Compound  System  Theory  Remark  Solution energy at the easiest hop's saddle against bulk Hf [eV]
excess Hf atom in non-crystalline W2C  relaxed from the largest voids, site-averaged  PBEsol on r2SCAN geometries  the same calculation in r2SCAN missed its lab check; a learned potential made the glass; an estimate, as the glass settled further at some sites; the glass settled further at some sites; other atoms move most in some hops; single hops understate the barrier to diffusion  3.41